First-principles data

1. α-quartz SiO₂ (P3₂21), copper replacing silicon, charge +1, spin 2, about C2 symmetry, nucleus: O with 1 Si at 1.65 Å and 1 Cu at 1.74 Å, 1.74 Å from the atom with the most spin, mean of 2 alike: r2SCAN on HSE06 geometries (remark: a lower, rearranged state exists) ¹⁷O CQ 4.50 MHz, net unpaired spin inside the atomic Voronoi polyhedron 0.463 electrons